Simulation summary

Within DFT (PBE), the neutral v(Ta) defect in TaSTe (I-4m2) (24 atoms per supercell) is found to have a DOS near EF (about ±0.4 eV) of 0.507 states/eV per atom.